Calculated properties

Calculations on V2W2O11 in P-1 with r²SCAN+U yield an optical dielectric constant of 5.44, a lowest optic-mode frequency ω_opt,min of 25 1/cm, a frequency of the highest optical mode at the Γ point (LO–TO splitting included) of 1077 1/cm, a maximum refractive index n over all polarization directions of 2.50 and a max. principal BEC of W of 10.92 e. Calculations on ordered ZnGa0.5Al0.5 in No. 123 with r2SCAN meta-GGA yield a theoretical bandgap of 0.00 eV. Calculations on Y4CON2 in R-3m with r2SCAN meta-GGA yield a theoretical smallest valence-to-conduction band separation at the same k-point of 0.34 eV. With DFT (PBEsol), we obtain for NbC8 (niobium carbide) in No. 191 a crystal density of 3.85 g/cm^3, an E_compound − E_competing phases of 443 meV atom⁻¹ and a N(EF) of 0.34 per eV per atom. Calculations on YGa3(BO3)3(OH)3 in R3 with r2SCAN meta-GGA yield a ΔHf of -2.25 eV/atom. Calculations on a (0001) slab of SrZnSn2O6 (strontium zinc tin oxide) in No. 146 with r2SCAN meta-GGA yield a specific surface energy of 0.61 J/m^2. Calculations on NaCu7Ti2Se8 (sodium copper titanium selenide) in No. 115 (temperature: 300, bands: hse06, carriers: electrons, doping: 19) with phonons at Γ and the response to a field (r²SCAN) yield an εs (AMSET input) of 8.8 and an effective polar phonon frequency in energy units of 26 meV. Calculations on Cs6Rb2HfSnO8 in P1 with r2SCAN meta-GGA yield a shear modulus G of 9 GPa and a tensile modulus of 23 GPa. Calculations on SrCa3Sb4S8F4 in No. 1 with r2SCAN meta-GGA yield an ion-clamped dielectric constant (r²SCAN) of 7.15. With r²SCAN+U, we obtain for MgBeTi2V2O8 in Cmc21 a crystal density of 4.15 g/cm^3 and an E_compound − E_competing phases of 39 meV atom⁻¹. Calculations on Ca5In2Sb2P4 in Pbam with r2SCAN meta-GGA yield a crystal density of 3.97 g/cm^3, an E_compound − E_competing phases of 26 meV atom⁻¹ and a cohesive energy of 3.62 eV/atom. Calculations on Tl2CuCdScTe4 in P3m1 (temperature: 600, bands: hse06, carriers: holes, doping: 19) with perturbation theory (r²SCAN) yield an electronic contribution to the dielectric constant as entered in AMSET of 10.3. Calculations on CdZnSiTe2Se2 in C2 (carriers: holes, per-atom: 0.1) with r2SCAN meta-GGA yield a r2SCAN Tc for p-type doping of 0.1 holes per atom of 0.7 K, an anisotropic Tc at a doping of 0.1 holes per atom (r2SCAN) of 0.8 K, an electron-phonon coupling strength calculated with r2SCAN at a hole concentration of 0.1 per atom of 0.51 and an Allen–Dynes log-average phonon frequency (0.1 holes/atom, r2SCAN) of 5.9 meV. With r2SCAN meta-GGA, we obtain for lithium chromium oxide in No. 62 a ΔHf of -2.40 eV/atom. Calculations on LiNiH3 in Pm-3m (spin-orbit: if heavy) with r²SCAN with the coupling to phonons yield a Sommerfeld constant from r2SCAN with any spin-orbit coupling correction included of 2.07 mJ/(mol K²). Calculations on alpha-lithium gallate with r²SCANh yield a theoretical bandgap of 5.90 eV. Experimentally, LiGaO2 (orthorhombic, Pna21) has a band gap of 5.6 eV.